Calculated properties

formula & symmetry & system & theory & result \\
\hline
willemite-II Si3N4 & I-43d & +3% biaxial strain in the (001) plane, other dimensions held & PBEsol & energy relative to the unstrained cell 29.81 meV/atom; mean in-plane stress, positive in tension 15.72 GPa \\
calcium zirconium oxide & P3m1, No. 156 & +1% biaxial strain in the (0001) plane & rigid-ion Morse (force field) & energy relative to the unstrained cell 2.816 meV/atom; mean in-plane stress, positive in tension 3.428 GPa \\
ordered W$_{0.5}$Mo$_{0.5}$Se$_{1.75}$Te$_{0.25}$ & Pm, No. 6 & -1% biaxial strain in the (001) plane & GFN1-xTB (tight binding) & energy relative to the unstrained cell 2.003 meV/atom; mean in-plane stress, positive in tension -1.699 GPa \\
HfTaTi$_2$Si$_4$ & Pmmm, No. 47 & +2% biaxial strain in the (001) plane & PET-MAD-S 1.6 (machine-learned potential) & energy relative to the unstrained cell 6.900 meV/atom; mean in-plane stress, positive in tension 3.420 GPa \\
ordered BaZr$_{0.5}$Ti$_{0.5}$O$_3$ & P4/mmm, No. 123 & +3% uniaxial strain along [001], other dimensions held & PBEsol & energy relative to the unstrained cell 11.09 meV/atom; uniaxial stress, positive in tension 8.268 GPa \\
silicon dioxide & C222$_1$, No. 20 & +2% biaxial strain in the (001) plane & non-SCC DFTB (tight binding) & energy relative to the unstrained cell 2.657 meV/atom; mean in-plane stress, positive in tension 1.533 GPa \\
Ga$_8$CoY$_2$ & P4/mmm, No. 123 & +2.4% biaxial strain in the (110) plane & MACE-MPA-0 (machine-learned potential) & energy relative to the unstrained cell 9.586 meV/atom; mean in-plane stress, positive in tension 3.359 GPa \\
Cr$_2$WSi$_6$ & C222, No. 21 & +2% biaxial strain in the (001) plane & PBEsol & energy relative to the unstrained cell 12.67 meV/atom; mean in-plane stress, positive in tension 8.028 GPa \\
Ga$_6$SbBi$_5$ & Pmm2, No. 25 & +2.4% uniaxial strain along [100], other dimensions held & MACE-MPA-0 (machine-learned potential) & energy relative to the unstrained cell 4.199 meV/atom; uniaxial stress, positive in tension 1.683 GPa \\
berthierite (FeSb$_2$S$_4$) & Pnma, No. 62 & -2.4% biaxial strain in the (001) plane & r2SCAN & energy relative to the unstrained cell 9.475 meV/atom; mean in-plane stress, positive in tension -3.182 GPa \\
Na2CO3 & C2/m & +1% biaxial strain in the (010) plane & PBE & energy relative to the unstrained cell 0.349 meV/atom; mean in-plane stress, positive in tension 0.738 GPa \\
BiSb$_3$Te$_6$ & R3m, No. 160 & -2.4% uniaxial strain along [1-100] & PET-OMat-S+D3(BJ) (machine-learned potential) & energy relative to the unstrained cell 2.070 meV/atom; uniaxial stress, positive in tension -0.821 GPa \\
PtSnHf$_2$S$_8$ & P2/m, No. 10 & -2.4% uniaxial strain along [100], other dimensions held & PET-OMAD-S+D3(BJ) (machine-learned potential) & energy relative to the unstrained cell 5.400 meV/atom; uniaxial stress, positive in tension -3.697 GPa \\
ordered Cd$_{0.5}$Hg$_{0.5}$Te & P3m1, No. 156 & +1.5% biaxial strain in the (0001) plane, other dimensions held & LDA & energy relative to the unstrained cell 4.773 meV/atom; mean in-plane stress, positive in tension 1.457 GPa \\
Ti$_3$NbSi$_2$Ge$_2$ & Pmmm, No. 47 & +0.75% uniaxial strain along [010] & PET-OMat-S (machine-learned potential) & energy relative to the unstrained cell 0.276 meV/atom; uniaxial stress, positive in tension 0.804 GPa \\
ZrTiSe4 & I-4m2 & -1.5% uniaxial strain along [100] & PET-MAD-S 1.6 (machine-learned potential) & energy relative to the unstrained cell 3.326 meV/atom; uniaxial stress, positive in tension -2.947 GPa \\